{"formula": "cubic perovskite SrFeO3", "case": "B(O) defect, 1 in 24", "xc": "DFT-PBEsol", "density of states within about 0.4 eV of the Fermi level [states/eV per atom]": 0.364, "spin polarisation near the Fermi level [%]": -44.37, "net spin moment of the cell [μB]": 26.87, "largest spin moment on one atom [μB]": 3.043}
{"formula": "(110) LiNi2Si surface", "sg": "Fm-3m", "case": "3.9 Å film", "xc": "mBEEF", "density of states within about 0.2 eV of the Fermi level [states/eV per atom]": 0.336}
{"formula": "(100) Ag2Cu5 surface", "sg": "I4/mmm", "case": "6.9 Å film", "xc": "BLYP", "work function [eV]": 3.75}
{"formula": "(11-20) Hf2NiCu3Ga2 surface", "sg": "P3m1", "case": "10.3 Å film", "xc": "DFT-HSE06", "theoretical band gap [eV]": 0.00}
{"formula": "Cs5CuSb2", "sg": "R-3m", "xc": "DFT-r2SCAN", "volume [Å³ per atom]": 44.9}
{"formula": "alpha-MoB2", "sg": "P6/mmm", "case": "Zr(Mo) defect, 12.5% Zr", "xc": "mBEEF", "density of states within about 0.4 eV of the Fermi level [states/eV per atom]": 0.433}
{"formula": "La3RhIn3Sn2", "sg": "P31m", "xc": "DFT-r2SCAN", "density of states within about 0.4 eV of the Fermi level [states/eV per atom]": 0.424}
{"formula": "VNbO4", "sg": "Cmm2", "case": "(010) surface, 10.0 Å film", "xc": "BEEF-vdW", "remark": "doubtful: it includes the strain energy of another functional's geometry", "surface energy [J/m²]": 0.51}
{"formula": "(001) HfFe4Ge6 surface", "sg": "I-42m", "case": "13.0 Å film", "xc": "DFT-HSE06", "ionization energy [eV]": 5.32}
{"formula": "CdZn2STe2", "sg": "C222", "case": "neutral Vac(Te) defect, 24-atom cell, from the pure elements", "xc": "MACE-MPA-0+D3(BJ) (machine-learned potential)", "formation energy [eV]": 1.81}
{"formula": "Sb2SeTe2", "case": "neutral Te(Se) defect in a sheet, 20-atom cell", "xc": "mTASK", "remark": "doubtful", "electron affinity [eV]": 3.88}
{"formula": "K2AcBiTe4", "sg": "P2/m", "xc": "DFT-PBEsol", "formation energy [eV per atom]": -1.01}
{"formula": "rutile-type RuO2", "case": "Mn(Ru) defect, 1 in 8", "xc": "DFT-r2SCAN", "mean distance from the doped site to its 6 nearest neighbours [Å]": 1.917}
{"formula": "Ca3MgPd8", "sg": "R3m", "case": "Ti(Ca) defect (next to 3 Ca, 1 Mg and 12 Pd), 1 in 12", "xc": "DFT-r2SCAN", "density of states within about 0.4 eV of the Fermi level [states/eV per atom]": 0.558, "spin polarisation near the Fermi level [%]": 1.84, "net spin moment of the cell [μB]": 1.487, "largest spin moment on one atom [μB]": 1.058}
{"formula": "(11-20) Co2AgCu surface", "sg": "R3m", "case": "3.9 Å film", "xc": "DFT-PBEsol", "magnetic moment [μB per atom]": 0.92}
{"formula": "RuPtAl2", "sg": "P4/mmm", "case": "Au(Pt) defect, 1 in 8", "xc": "MACE-MPA-0 (machine-learned potential)", "substitution energy [eV]": 1.50}
{"formula": "(10-10) La3NiIn3Ge2 surface", "sg": "P-62m", "case": "12.9 Å film", "xc": "optB88-vdW", "work function [eV]": 2.65}
{"formula": "YWC2", "sg": "Pnma", "case": "Si(C) defect (next to 2 W), 1 in 16", "xc": "BEEF-vdW", "density of states within about 0.4 eV of the Fermi level [states/eV per atom]": 0.327}
{"formula": "LuCuAs2", "sg": "P4/nmm", "case": "Au(Cu) defect, 1 in 8", "xc": "DFT-r2SCAN", "lattice constant a [Å]": 3.842, "lattice constant c [Å]": 9.818, "mean distance from the doped site to its 8 nearest neighbours [Å]": 2.686, "change in volume per atom [%]": 1.275}
{"formula": "(0001) TaRu3 surface", "sg": "P6_3/mmc", "case": "4.3 Å film", "xc": "DFT-PBEsol", "theoretical band gap [eV]": 0.00}
{"formula": "Sc2PdAu", "sg": "P4/mmm", "case": "neutral Vac(Pd) defect, 32-atom cell", "xc": "DFT-HSE06", "density of states within about 0.4 eV of the Fermi level [states/eV per atom]": 0.540}
{"formula": "(10-10) Sc3Pt2Ga3 surface", "sg": "P-62m", "case": "12.2 Å film", "xc": "r2SCAN+SOC", "surface energy [J/m²]": 1.68}
{"formula": "Y2Si2O7", "sg": "P2_1/m", "case": "Sn(Y) defect, 1 in 8", "xc": "DFT-HSE06", "substitution energy [eV]": 7.69}
{"formula": "CoNi7", "sg": "Fm-3m", "case": "Pt substituting for Ni (next to 12 Ni), 1 in 28", "xc": "r2SCAN+rVV10", "density of states within about 0.4 eV of the Fermi level [states/eV per atom]": 0.992, "spin polarisation near the Fermi level [%]": -71.10, "net spin moment of the cell [μB]": 27.36, "largest spin moment on one atom [μB]": 1.961}
{"formula": "CuI3", "sg": "P-1", "case": "neutral O(i) defect, 32-atom cell", "xc": "DFT-r2SCAN", "density of states within about 0.4 eV of the Fermi level [states/eV per atom]": 0.502}
{"formula": "(110) ZrIrNiAl surface", "sg": "F-43m", "case": "6.6 Å film", "xc": "DFT-PBEsol", "work function [eV]": 4.12}
{"formula": "(10-10) Sr2CaAg3 surface", "sg": "P-3m1", "case": "4.6 Å film", "xc": "DFT-PBEsol", "surface energy [J/m²]": 0.63}
{"formula": "CaPtCuGa2", "sg": "P4/nmm", "case": "(100) surface, 8.5 Å film", "xc": "r2SCAN+SOC", "remark": "doubtful: the cells may differ in a second way, such as a distortion that only some of them made, so their differences needn't come from the stated change", "density of states within about 0.2 eV of the Fermi level [states/eV per atom]": 0.449}
{"formula": "Ca2MgNi2", "sg": "C2/m", "xc": "HSEsol", "density of states within about 0.4 eV of the Fermi level [states/eV per atom]": 0.341}
{"formula": "Y4Pt4GaSn5", "sg": "P1", "xc": "PET-MAD-S 1.6 (machine-learned potential)", "volume [Å³ per atom]": 21.8}
{"formula": "InCl3", "case": "Y substituting for In in a sheet, 1 in 8", "xc": "DFT-HSE06", "electron affinity [eV]": 3.79}
{"formula": "TiNb2Co8Al", "sg": "Fmm2", "xc": "SevenNet-0 (machine-learned potential)", "bulk modulus [GPa]": 190}